Calculated properties

Formula & System & Theory & Remark & Segregation energy from the film's middle (negative if favorable) [eV per Nb] \\
\hline
isolated slab with 6 metal-atom layers built from bulk P42/nmc HfO$_{2}$ in the (101) orientation & indexed on a 3.6 × 3.6 × 5.2 Å cell, bare, doped with 1 Nb for Hf and 1 N for O per 45 Å² cell, dopants in the second cation layer & LDA on r2SCAN+rVV10 geometries & the same calculation in r2SCAN+rVV10 missed its lab check; the doped film is only metastable; the doped film is only metastable with the dopants in the middle & -0.097 \\